Calculated properties

the gas-phase dissociative electron attachment e⁻ + ScCl2(OtBu) → ScCl2⁻ + OtBu by CCSD(T)//ωB97X-D3(BJ) (remark: not checked against measurements; spin-contaminated) → thermochemical threshold energy at 0 K 3.93 eV
gas-phase dissociative ionization e⁻ + ScPhCl2 → ScPhCl + Cl⁺ + 2 e⁻ by CCSD(T)//ωB97X-D3(BJ) (remark: not checked against measurements) → thermochemical threshold energy at 0 K 18.27 eV
gas-phase ion-pair formation e⁻ + Mg(OiPr)2 → Mg(OiPr)⁻ + OiPr⁺ (rearranged) + e⁻ by PBE0-D3(BJ)//ωB97X-D3(BJ) (remark: not checked against measurements) → thermochemical threshold energy at 0 K 8.27 eV
gas-phase ion-pair formation e⁻ + Mg(NMe2)2 → Mg(NMe2)⁻ + NMe2⁺ (rearranged) + e⁻ by PBE0-D3(BJ)//ωB97X-D3(BJ) (remark: not checked against measurements) → thermochemical threshold energy at 0 K 7.38 eV
gas-phase ion-pair formation e⁻ + S(OH)(OtBu) → S(OtBu)⁺ (as loosely held pieces) + OH⁻ + e⁻ by B2GP-PLYP-D3(BJ)//ωB97X-D3(BJ) (remark: not checked against measurements) → thermochemical threshold energy at 0 K 9.03 eV
gas-phase ion-pair formation e⁻ + TiCl3(dmp) → TiCl3⁻ + dmp⁺ (rearranged) + e⁻, dmp: 3-dimethylaminopropyl by B2GP-PLYP-D3(BJ)//ωB97X-D3(BJ) (remark: not checked against measurements) → thermochemical threshold energy at 0 K 5.91 eV
gas-phase dissociative ionization e⁻ + ScCl3(PMe3) → ScCl2(PMe3) + Cl⁺ + 2 e⁻ by B2GP-PLYP-D3(BJ)//ωB97X-D3(BJ) (remark: not checked against measurements) → thermochemical threshold energy at 0 K 18.46 eV
gas-phase dissociative ionization e⁻ + Cu(nacnac)(PF3) → Cu(PF3) + nacnac⁺ (rearranged) + 2 e⁻, nacnac: N,N'-dimethyl-2,4-pentanediiminato by ωB97M-V//ωB97X-D3(BJ) (remark: not checked against measurements) → thermochemical threshold energy at 0 K 8.83 eV